- Li2CoO3 (space group C2/c, monoclinic): r²SCAN+U density 4.20 g/cm³, energy above competing phases -9 meV/atom